Simulation summary

According to HSE, a 2D slab of C (Fmmm) (thickness 1 layer) has a theoretical bandgap energy of 0.00 eV. Experimentally, C (graphene) has a band gap of 0.5 eV (monolayer, film, epitaxial layer periodically bonded to SiC substrate, grown at 1360 C; not free-standing graphene, angle-resolved photoemission).
According to revPBE, an In2Sn(010) slab (C2/m) (8.4 Å thick film) has a theoretical bandgap energy of 0.00 eV.
At the GGA-PBE level, a MoN2W(11-20) slab (P3m1) (7.4 Å thick film) shows a theoretical bandgap energy of 0.00 eV.
According to GGA-PBE, a NiPtSi2Ti2(010) slab (Pmc2_1) (21.7 Å thick film) has a theoretical bandgap energy of 0.00 eV.
At the GGA-PBE level, Ga2Al3P4As (R3m) shows a theoretical bandgap energy of 1.15 eV.
At the GGA-PBE level, a Mo6W(110) slab (C2/m) (4.3 Å thick film) shows a theoretical bandgap energy of 0.00 eV.
At the RPBE level, the (010) surface of AuCu3Sn4 (C2/m) (4.2 Å film) shows a theoretical bandgap energy of 0.00 eV.
According to GGA-PBEsol, a HfPtSi2(010) slab (Pmc2_1) (6.8 Å thick film) has a theoretical bandgap energy of 0.00 eV.
According to PBE0, AsCdPSn (Cc) has a theoretical bandgap energy of 1.23 eV.
At the r²SCAN level, a CGe3Si2Sn2(010) slab (Cm) (9.7 Å thick film) shows a theoretical bandgap energy of 0.00 eV.
At the GGA-PBEsol level, a CdCu2O4Sn(010) slab (C2/m) (4.9 Å thick film) shows a theoretical bandgap energy of 0.00 eV.
At the PBEsol+D3(BJ) level, a (100) slab of Ba2O6PbSn (~9 Å thick, outermost O replaced by Se) shows a theoretical bandgap energy of 0.00 eV.
At the WC level, a sheet of Ga2SeS (P-3m1) (3 layers) shows a theoretical bandgap energy of 1.44 eV.
According to HSE03, a (110) slab of Mg2Pb (~10 Å thick, outermost Pb replaced by Si) (remark: doubtful: the step to a band edge, which was taken from another method's bands, may not hold here) has a theoretical bandgap energy of 0.00 eV.
At the LDA level, Ga2LaNi (Cmmm) shows a theoretical bandgap energy of 0.00 eV.
At the MS2 level, C2HfTa (P-4m2) shows a theoretical bandgap energy of 0.00 eV.
At the GGA-PBEsol level, the (0001) surface of Co3Si (P63/mmc) (3.9 Å film) shows a theoretical bandgap energy of 0.00 eV. In the lab, bulk Co3Si (phase not stated) shows a band gap of 0 eV (metallic, no gap).
According to GGA-PBEsol, SrNiO2 (Cmcm) has a theoretical bandgap energy of 0.00 eV.
At the GGA-PBE level, a GeO4Si(001) slab (P2_1) (21.4 Å thick film) shows a theoretical bandgap energy of 2.58 eV.
At the GGA-PBEsol level, cubic KNbO3 shows a theoretical bandgap energy of 1.53 eV.
According to HSE06@PBE, a SSeTeZn3(010) slab (Cm) (4.1 Å thick film) has a theoretical bandgap energy of 3.48 eV.
At the GGA-PBE level, the (010) surface of H-LaBO3 (P21/m) (7.7 Å film) shows a theoretical bandgap energy of 3.53 eV.
At the GGA-PBE level, InN3Sc2 (P-3m1) shows a theoretical bandgap energy of 1.05 eV.
At the r2SCAN+rVV10 level, a 2D slab of 1T-Se2Sn (P-3m1) (thickness 1 layer) shows a theoretical bandgap energy of 1.03 eV. In the lab, bulk Se2Sn (trigonal, P-3m1) shows a band gap of 0.97 eV.